Q: What does rev-vdW-DF2 give for a 2D form of carbon (space group R-3m) (5-layer slab)?
A: The average nearest-neighbour interatomic distance is 1.424 Å, the vertical height h between the lowest and highest atoms is 13.60 Å and the mean spacing of neighbouring layers is 3.400 Å.

Task: estimate the PBEsol result for a (11-20)-oriented InAlN2 surface (space group R-3m) (t_film = 7.7 Å).
Answer: average nearest-neighbour interatomic distance 2.047 Å, z_max − z_min of the slab's atomic positions 6.469 Å and minimum interatomic distance 1.919 Å

Q: What does PBEsol give for a (11-20)-oriented B4 magnesium selenide surface (t_film = 8.4 Å)?
A: The average nearest-neighbour interatomic distance is 2.516 Å, the z_max − z_min of the slab's atomic positions is 6.671 Å and the minimum interatomic distance is 2.493 Å.

Q: What does r2SCAN give for a (110)-oriented zinc-blende ZnO surface (t_film = 11.3 Å)?
A: The average nearest-neighbour interatomic distance is 1.934 Å, the z_max − z_min of the slab's atomic positions is 9.675 Å and the minimum interatomic distance is 1.857 Å.

Task: estimate the LDA result for the (001) surface of AuZr2 (space group I4/mmm) (11.4 Å film).
Answer: average nearest-neighbour interatomic distance 2.908 Å, z_max − z_min of the slab's atomic positions 9.209 Å and minimum interatomic distance 2.905 Å

Q: What does PBEsol give for a (11-20)-oriented rhombohedral lithium metaniobate surface (space group R3c) (t_film = 7.7 Å)?
A: The average nearest-neighbour interatomic distance is 1.883 Å, the z_max − z_min of the slab's atomic positions is 7.948 Å and the minimum interatomic distance is 1.759 Å.

Task: estimate the PBE result for a (11-20)-oriented BeGeAs2 surface (space group R3m) (t_film = 9.7 Å).
Answer: average nearest-neighbour interatomic distance 2.295 Å, z_max − z_min of the slab's atomic positions 8.177 Å and minimum interatomic distance 2.178 Å

Task: estimate the PBE result for a (10-10)-oriented PbSnS2 surface (space group R-3m) (t_film = 4.8 Å).
Answer: average nearest-neighbour interatomic distance 2.639 Å, z_max − z_min of the slab's atomic positions 3.616 Å and minimum interatomic distance 2.583 Å

Task: estimate the r2SCAN result for a (110)-oriented SnGeSe2 surface (space group Cmc21) (t_film = 12.5 Å).
Answer: average nearest-neighbour interatomic distance 2.609 Å, z_max − z_min of the slab's atomic positions 13.59 Å and minimum interatomic distance 2.495 Å

Task: estimate the PBE result for a (11-20)-oriented CaCd2As2 surface (space group P-3m1) (t_film = 8.9 Å).
Answer: average nearest-neighbour interatomic distance 2.770 Å, z_max − z_min of the slab's atomic positions 7.009 Å and minimum interatomic distance 2.710 Å

Task: estimate the PBE+D3(BJ) result for a 2D form of WMoS4 (space group Cm) (2-layer slab).
Answer: average nearest-neighbour interatomic distance 2.403 Å, vertical height h between the lowest and highest atoms 9.188 Å and mean spacing of neighbouring layers 6.046 Å

Q: What does PBE give for a (10-10)-oriented anti-CdI2-type dititanium monoxide surface (t_film = 12.9 Å)?
A: The average nearest-neighbour interatomic distance is 2.091 Å, the z_max − z_min of the slab's atomic positions is 11.59 Å and the minimum interatomic distance is 1.999 Å.

Task: estimate the LDA result for the (100) surface of Ag2HgSiTe4 (space group I-42m) (9.3 Å film).
Answer: average nearest-neighbour interatomic distance 2.580 Å, z_max − z_min of the slab's atomic positions 9.490 Å and minimum interatomic distance 2.456 Å

Q: What does rev-vdW-DF2 give for a 2D form of GeBiSbSe4 (space group R3m) (layer number N = 1)?
A: The average nearest-neighbour interatomic distance is 2.804 Å, the vertical height h between the lowest and highest atoms is 10.60 Å and the lattice parameter a is 4.029 Å.

Q: What does PBE+D3(BJ) give for a sheet of Au2WS4 (space group P-42m) (3 layers)?
A: The average nearest-neighbour interatomic distance is 2.328 Å, the vertical height h between the lowest and highest atoms is 13.18 Å and the mean spacing of neighbouring layers is 5.167 Å.

Q: What does PBEsol give for a (100)-oriented ferroelectric sodium nitrite surface (t_film = 8.9 Å)?
A: The average nearest-neighbour interatomic distance is 1.546 Å, the z_max − z_min of the slab's atomic positions is 7.198 Å and the minimum interatomic distance is 1.258 Å.

Task: estimate the PBE result for a (110)-oriented Ni3Cd2Sn2 surface (space group C2/m) (t_film = 7.7 Å).
Answer: average nearest-neighbour interatomic distance 2.554 Å, z_max − z_min of the slab's atomic positions 6.827 Å and minimum interatomic distance 2.489 Å

Q: What does PBEsol give for a (100)-oriented PtNiAl2 surface (space group P21) (t_film = 14.2 Å)?
A: The average nearest-neighbour interatomic distance is 2.456 Å, the z_max − z_min of the slab's atomic positions is 12.43 Å and the minimum interatomic distance is 2.422 Å.

Q: What does PBEsol give for a (110)-oriented film of RuNiAl2 (approximately 10 Å thick, with Ti on the outermost Al sites)?
A: The average nearest-neighbour interatomic distance is 2.486 Å, the vertical height h between the lowest and highest atoms is 8.443 Å and the distance from a substituted site to the nearest host atom in the film is 2.513 Å.

Task: estimate the PBEsol result for the (11-20) surface of ScIn2GaN4 (space group R-3m) (6.4 Å film).
Answer: average nearest-neighbour interatomic distance 2.057 Å, z_max − z_min of the slab's atomic positions 4.922 Å and minimum interatomic distance 1.916 Å

Task: estimate the PBEsol result for a (110)-oriented Ni2ZnCu surface (space group Fm-3m) (t_film = 8.0 Å).
Answer: average nearest-neighbour interatomic distance 2.417 Å, z_max − z_min of the slab's atomic positions 6.356 Å and minimum interatomic distance 2.410 Å

Q: What does PBEsol give for a (100)-oriented YNi2Si2 surface (space group I4/mmm) (t_film = 7.8 Å)?
A: The average nearest-neighbour interatomic distance is 2.370 Å, the z_max − z_min of the slab's atomic positions is 6.166 Å and the minimum interatomic distance is 2.206 Å.

Task: estimate the PBEsol result for the (10-11) surface of Fe2Ni (space group P-3m1) (7.9 Å film).
Answer: average nearest-neighbour interatomic distance 2.381 Å, z_max − z_min of the slab's atomic positions 5.966 Å and minimum interatomic distance 2.361 Å

Q: What does PBEsol give for a (100)-oriented LiIr3 surface (space group Imm2) (t_film = 4.0 Å)?
A: The average nearest-neighbour interatomic distance is 2.517 Å, the z_max − z_min of the slab's atomic positions is 3.293 Å and the minimum interatomic distance is 2.403 Å.